Relaxed structures from a DFT study of interstitial C in YAl3N4 (Cm)

They can include metastable forms and reference structures, such as a clean host or a free molecule. Learned potentials proposed many of the starting structures, and made any amorphous part.

A periodic cell (Al27CN36Y9, charge +1, atomic moments summing to 0.6 μB), relaxed in r2SCAN with forces of up to 0.21 eV/Å left:
73
Lattice="0 -9.8123 0 9.1326 0 5.0285 -8.6343 -4.9061 5.0669" pbc="T T T"
N 0.05 -8.164 1.335
N 0.048 -1.651 1.337
N 0.094 -4.907 1.395
C 2.585 -9.814 1.722
Al 1.801 -4.908 2.12
Al 1.657 -7.99 2.202
Al 1.658 -1.823 2.202
Al -1.399 -8.167 2.504
Al -1.397 -4.907 2.506
Al -1.4 -1.648 2.505
N -1.258 -9.813 3.45
N 4.7 -4.908 3.429
N 4.798 -8.158 3.479
N -1.324 -6.544 3.514
N -1.323 -3.271 3.514
N 4.801 -1.659 3.48
N -4.696 -6.59 3.809
N -4.694 -3.224 3.812
N 7.105 -9.814 3.934
N 1.176 -11.486 4.015
N -4.651 -9.812 3.955
N 1.175 -8.141 4.016
N 1.201 -4.907 3.986
Al -5.481 -4.907 4.061
Al -5.552 -11.435 4.421
Al -5.553 -8.193 4.421
Al 0.327 -9.814 4.5
Al 0.3 -6.527 4.541
Al 6.31 -4.908 4.464
Al 0.3 -3.289 4.54
Al 6.347 -8.08 4.572
Al 6.35 -1.737 4.573
Y 9.079 -9.816 5.019
Y 3.177 -8.198 4.973
Y 3.159 -4.909 5.01
Y 3.18 -1.622 4.972
Y -2.884 -13.134 5.11
Y -8.624 -11.412 5.064
Y -2.733 -9.815 5.071
Y -8.624 -8.214 5.064
Y -2.886 -6.493 5.109
N -5.076 -4.912 6.008
N 3.333 -9.816 6.349
N 3.341 -6.568 6.315
N 3.339 -3.251 6.317
N -2.587 -11.474 6.398
N -2.589 -8.154 6.397
N -2.308 -4.908 6.388
N 0.057 -9.813 6.511
N 6.02 -8.184 6.503
N 0.147 -6.577 6.544
N 5.997 -4.907 6.476
N 0.147 -3.24 6.542
N 6.02 -1.633 6.504
N -5.867 -11.444 6.56
N -5.867 -8.185 6.56
Al 5.056 -6.576 7.046
Al 5.055 -3.239 7.047
Al -0.879 -11.457 7.143
Al 5.033 -9.814 7.113
Al -0.88 -8.171 7.143
Al -0.658 -4.909 7.101
Al -4.049 -11.452 7.528
Al 1.839 -9.813 7.453
Al -4.049 -8.176 7.529
Al 1.879 -6.597 7.455
Al 1.877 -3.218 7.455
Al -3.25 -4.908 7.914
N 1.923 -4.907 8.413
N 1.974 -11.424 8.462
N 1.973 -8.203 8.462
N -1.41 -11.423 9.024
N -1.409 -8.207 9.025
